Simulation summary

We ran PET-MAD-S 1.6 (machine-learned potential) on ZrHfCN in P-6m2 and found that its shear modulus (VRH average) is 138.2 GPa, its Hill Young's modulus E_H is 342.2 GPa, its C11 is 428.9 GPa, its C12 is 113.7 GPa, its C13 is 100.5 GPa and its C33 is 477.4 GPa.
When SrSnSO6 in P312 is calculated with HSE06, the theoretical band-gap energy is 4.82 eV.
We ran GFN1-xTB (tight binding) on Ga6PAs4Sb in Pmm2 and found that its cell volume per atom is 24.6 Å3/atom.
When ZnCu2Sc3 in P4/mmm (uniaxially strained by -1% along [110]) is calculated with MACE-MPA-0 (machine-learned potential), the E_strain is 0.620 meV per atom and the uniaxial tensile stress (negative in compression) is -1.119 GPa.
We ran PBEsol+DMFT on Co4Ni2Pt3 in C2/m and found that its maximum PM-phase persistent d-shell moment is 1.293 μB, its highest instantaneous on-site magnetic moment of the d electrons is 1.789 μB and its quasiparticle mass enhancement is 2.937.
When Au4CuAl in Cmmm is calculated with optB86b-vdW, the theoretical band-gap energy is 0.00 eV.
When ZrCu2In in Fm-3m (at 2 GPa) is calculated with PET-OMAD-S (machine-learned potential), the shear modulus (VRH average) is 49.72 GPa, the Hill Young's modulus E_H is 132.2 GPa, the C11 is 168.6 GPa, the C12 is 109.1 GPa, the C44 is 70.17 GPa and the ν_H is 0.329.
When InAu6 in P4/mmm is calculated with SevenNet-l3i5 (machine-learned potential), the C44 is 8.11 GPa, the ν_H is 0.451, the longitudinal wave velocity of the polycrystalline aggregate is 2.799 km/s, the speed of sound (shear waves, polycrystal) is 0.834 km/s and the Θ_D (elastic) is 103.9 K.
We ran PET-OMat-S (machine-learned potential) on RhNiCuSn in F-43m and found that its heat of formation is -0.20 eV/atom.
We ran LAK on NiCrBaAs2 in I-4m2 (at 16 gigapascals) (remark: doubtful) and found that its magnetic moment per atom is 0.40 μ_B/atom.
We ran r2SCAN on PbBaTe2 in R-3m and found that its bulk elastic modulus is 36 GPa.
We ran SOGGA11 on MoHfSi2C4 in P3m1 ((0001) in-plane biaxial strain of -1%) and found that its theoretical band-gap energy is 0.00 eV.
When MgTi5 in P-6m2 (at 15 GPa) is calculated with HSE06, the cell volume per atom is 15.9 Å3/atom.
We ran HSE06 on SnRuLa in P4/nmm and found that its C33 is 100.9 GPa, its C44 is 16.35 GPa and its ν_H is 0.296.
We ran r2SCAN on Pt2SrBaAs2 in P-3m1 and found that its heat of formation is -1.15 eV/atom.
We ran HSE06 on Hg2Zn2SeTe3 in P3m1 and found that its cell volume per atom is 30.7 Å3/atom.
When Na4KI5 in R-3m is calculated with PBEsol, the electron effective mass m* is 0.27 m_e.
When HgMgO2 in C2/c is calculated with PBEsol+D3(BJ), the electron effective mass m* is 0.42 m_e.
When BiHfTi2 in P4/mmm is calculated with HSE06, the bulk elastic modulus is 119 GPa.
We ran MACE-MPA-0 (machine-learned potential) on Al3RuNb2 in P6_3/mmc and found that its C44 is 74.89 GPa, its ν_H is 0.287, its longitudinal wave velocity of the polycrystalline aggregate is 6.075 km/s, its speed of sound (shear waves, polycrystal) is 3.321 km/s and its Θ_D (elastic) is 438.8 K.
When YbBaB2O6 in R-3 is calculated with OFR2, the cell volume per atom is 13.7 Å3/atom.
When GaZnNO in Pca2_1 is calculated with PBEsol, the lowest optical phonon frequency at Γ (imaginary shown as negative) is 105.9 cm-1.
When AlHgSI in P3m1 is calculated with optB88-vdW, the theoretical minimum vertical band gap is 0.627 eV.
We ran r2SCAN+SOC on SnHgLi2TeSe3 in Cm (remark: doubtful: it includes the strain energy of another functional's geometry) and found that its heat of formation is -0.75 eV/atom.